First-principles data

amorphous gallium zinc oxide with an atomic Ga:Zn ratio of 5:1, O atom (bonded to 3 Ga; 2.96 Å from the defect) at an O vacancy holding one H (charge -1; as H on metal; the missing O was bonded to 3 Ga; nearest metals Ga at 1.8 Å, Ga at 1.8 Å, Ga at 1.9 Å, Zn at 3.6 Å and Ga at 3.6 Å)
functional: DFT (r2SCAN)
remark: such values missed their lab check; a learned potential made the glass; metals trap two of the electrons
¹⁷O C_Q: 5.37 MHz
electric-field-gradient (EFG) asymmetry η: 0.48

α-quartz SiO₂(0001) with a geminal silanol density of 9.7 nm⁻², etch step (*O)SiF3 + FNO(g) → *ONO + SiF4(g) (FNO breaking the last Si-O back bond; once the site has reacted with 1 HF), cell area 1.44 nm²
functional: HSE06-D3(BJ)//r2SCAN+rVV10 with a CCSD(T) cluster correction
remark: not checked against measurements; a better way to the gas may need less
desorption energy E_des of the volatile product: 0.41 eV